Calculated properties

crystal	case	theory	remark	nearest-neighbor distance from the molecule's F to inhibitor H [angstrom]	z(Mo, precursor) − z(top heavy atom, undisturbed layer) [angstrom]	Bader charge of the adsorbate [e]
bare TiN(100)	MoF6 adsorbed on a full inhibitor layer of aniline (bound by aniline → C6H6N* + ½ H2; 4.5 per nm²), 1.78 nm² cell	r²SCAN+rVV10	it binds more strongly between the inhibitors; the adsorbed precursor is ionized, so this holds only at about one per cell	2.39	2.8	-0.67
amorphous SiO2 with 4.1 OH per nm²	MoF6 adsorbed on a full inhibitor layer of (dimethylamino)trimethylsilane (bound by SiMe3(NMe2) + H* → SiC3H9* + C2H7N; 2.8 per nm²), less one molecule per cell,, 1.45 nm² cell	r²SCAN+rVV10	one patch of a glass that a learned potential made; the slab has a lower form	2.35	0.1	-0.05